Simulation summary

Ti3TaGa2C2 [P3m1], (11-20) surface, 6.1 Å film / DFT (PBEsol) / surface energy 2.71 J/m²
AgAl4(101) [No. 139], 11.4 Å film / DFT (LDA) (remark: doubtful: it includes the strain energy of another functional's geometry) / surface energy 1.20 J/m²
CdAs2 (cadmium diarsenide) [No. 33], (100)-oriented surface, 10.3 Å film / PET-OMAD-S+D3(BJ) (machine-learned potential) / surface energy 0.57 J/m²
ε-tantalum mononitride(10-10) [No. 189], 16.5 Å film / WC (remark: doubtful: it includes the strain energy of another functional's geometry) / surface energy 2.93 J/m²
ScNiAl [P-62m], (10-10) surface, 17.7 Å film / DFT (r2SCAN) / surface energy 1.95 J/m²
LaTi2Rh2(100) [No. 139], 4.3 Å film / TM (remark: doubtful: it includes the strain energy of another functional's geometry) / surface energy 1.83 J/m²
monoclinic Lu2O3 [C2/m], (100) surface, 11.2 Å film / DFT (PBEsol) / surface energy 1.30 J/m²
Ti2MoGe2Si4(001) [No. 21], 13.1 Å film / DFT (r2SCAN) / surface energy 2.09 J/m²
NbNi(110) [No. 123], 13.4 Å film / DFT (PBEsol) / surface energy 2.48 J/m²
WZ aluminum arsenide(11-20), 6.0 Å film / rSCAN (remark: doubtful: it includes the strain energy of another functional's geometry) / surface energy 0.82 J/m²
IrInO4(110) [No. 109], 4.6 Å film / DFT (r2SCAN) / surface energy 1.33 J/m²
Nb5Cu(110) [No. 123], 9.3 Å film / GAM (remark: doubtful: it includes the strain energy of another functional's geometry) / surface energy 2.55 J/m²
rutile ruthenium(IV) oxide(100), 8.9 Å film / DFT (LDA) (remark: doubtful: it includes the strain energy of another functional's geometry) / surface energy 1.99 J/m²
melilite-type Be2Pr2GeO7(100), 3.8 Å film / DFT (PBEsol) (remark: not the ground state) / surface energy 1.15 J/m²
CsPSSe2(110) [No. 71], 22.7 Å film / SCAN+rVV10 (remark: doubtful: it includes the strain energy of another functional's geometry) / surface energy 0.13 J/m²
U2Ir2Sn(100) [No. 127], 7.6 Å film / PET-OMat-S (machine-learned potential) / surface energy 1.50 J/m²
Sr3BeN2O(110) [No. 123], 5.3 Å film / MACE-MPA-0 (machine-learned potential) / surface energy 0.51 J/m²
MgGa [P-6m2], (11-20) surface, 4.7 Å film / DFT (PBEsol) / surface energy 0.73 J/m²
V4SbSe8(001) [No. 216], 5.1 Å film / hybrid DFT (HSE06) (remark: doubtful: it includes the strain energy of another functional's geometry) / surface energy 0.11 J/m²
MgCd3Se3Te(11-20) [No. 156], 4.4 Å film / MACE-MPA-0 (machine-learned potential) / surface energy 0.21 J/m²
Y3AgZn2(101) [No. 123], 10.1 Å film / DFT (LDA) (remark: doubtful: it includes the strain energy of another functional's geometry) / surface energy 1.64 J/m²
TaMo7(10-10) [No. 166], 5.1 Å film / hybrid DFT (HSE06) (remark: doubtful: it includes the strain energy of another functional's geometry) / surface energy 3.32 J/m²
CoPtCu2(100) [No. 119], 7.4 Å film / MACE-MPA-0 (machine-learned potential) / surface energy 1.59 J/m²
Ca2CuFeO3Se(100) [No. 129], 5.7 Å film / MACE-MPA-0 (machine-learned potential) / surface energy 0.79 J/m²